DFT results

Calculations on neutral antisite W on the Ta sublattice (W(Ta)) (site 1 of 2) in orthorhombic Ta2NbWS8 in #25 (24-atom cell, from the pure elements) with PET-OMat-S (machine-learned potential) (remark: doubtful: it includes the strain energy of another functional's geometry) yield a formation energy of 0.67 eV.
Calculations on a neutral missing Rh atom (v(Rh)) in orthorhombic Y5Rh2Au in #69 (32-atom cell, from the pure elements) with GGA-PBEsol yield a formation energy of 2.41 eV.
With rVV10, we obtain for neutral antisite Te on the Ga sublattice (Te(Ga)) (site 6 of 8) in triclinic Ga8TeSe5S2 in #1 (32-atom cell, from the pure elements) (remark: doubtful) a formation energy of 2.65 eV.
With optB88-vdW, we obtain for neutral antisite Se on the Hg sublattice (Se(Hg)) in trigonal HgZn2Se2Te in #156 (24-atom cell, from the pure elements) (remark: doubtful: it includes the strain energy of another functional's geometry) a formation energy of 1.42 eV.
Calculations on neutral antisite Bi on the Sr sublattice (Bi(Sr)) (3-fold site) in tetragonal Sr8PtBi5 in #82 (28-atom cell, from the pure elements) with GGA-PBEsol yield a formation energy of 1.46 eV.
With r2SCAN meta-GGA, we obtain for neutral interstitial Li (Li(i)) in monoclinic Li4Sr3Si2N6 in #12 (45-atom cell, from the pure elements) a formation energy of 2.27 eV.
Calculations on neutral antisite Sb on the Te sublattice (Sb(Te)) (next to 2 Bi and 4 Sb) in triclinic BiSb5Se6Te3 in #1 (30-atom cell, from the pure elements) with PET-OMAD-S+D3(BJ) (machine-learned potential) yield a formation energy of 0.72 eV.
Calculations on a neutral Cu-on-La antisite in La2Ir3CuP4 in P-4m2 (30-atom cell, from the pure elements) with GGA-PBEsol yield a formation energy of 5.01 eV.